{"compound": "monoclinic ordered Li3Rh2Pt4Ge1.5Si1.5", "space_group": "No. 12", "system": "(100) facet", "method": "DFT (r2SCAN)", "remark": "on (100), C next to Pt, O to Li, Pt and Si", "r2SCAN energy of CO2 fragments coadsorbed on neighboring sites [eV]": -0.74}
{"compound": "Ni2Sn", "space_group": "P63/mmc", "system": "(11-20) surface", "method": "DFT (r2SCAN)", "remark": "on (11−20), C next to Ni, O to Ni and Sn", "r2SCAN energy of CO2 fragments coadsorbed on neighboring sites [eV]": -0.19}
{"compound": "monoclinic Pd16B3", "space_group": "No. 15", "system": "(010) facet", "method": "DFT (r2SCAN)", "remark": "on (010), C next to Pd, O to B and Pd", "r2SCAN energy of CO2 fragments coadsorbed on neighboring sites [eV]": -0.75}
{"compound": "cubic Cr3Te4", "space_group": "No. 217", "system": "(100) facet", "method": "DFT (r2SCAN)", "remark": "on (100), C nearest to Te, O to Cr", "r2SCAN energy of CO2 fragments coadsorbed on neighboring sites [eV]": 1.73}